glassy Al2O3-B2O3-ZrO2 (32.8 mol% B2O3 and 27.6 mol% ZrO2, balance Al2O3) by r²SCAN (remark: a learned potential made the glass) => static dielectric constant 8.932
amorphous Sb22Ge12S53Se13 by r²SCAN with HSE06's shift (remark: a learned potential made the glass) => refractive index at 1550 nm 2.524
glassy Al0.5N0.5, Au(Al), site-averaged by HSE (remark: this method failed its lab check in oxides; a learned potential made the glass) => effective correlation energy U (charge -1) 0.41 eV
glassy Si0.78B0.22O1.89 by r²SCAN with HSE06's shift (remark: a learned potential made the glass) => computed Tauc gap 8.461 eV, refractive index at 633 nm 1.451